DFT-PBE run on hexagonal V4BAsP (P-62m, #189) finished: heat of formation = -0.60 eV/atom
PBE+U run on monoclinic GaVZn4O7 (C2/c, #15) finished: heat of formation = -2.00 eV/atom
MACE-MPA-0 (machine-learned potential) run on monoclinic CdMg2Ge3O6 (Cm, #8) finished: heat of formation = -1.70 eV/atom
PBE+U run on orthorhombic VBaGe2O7 (Cmcm, #63) finished: heat of formation = -2.48 eV/atom